Computed values

[r2SCAN+rVV10] AlInP₂Se₈ (P222) (remark: elastically unstable): density = 3.86 g/cm³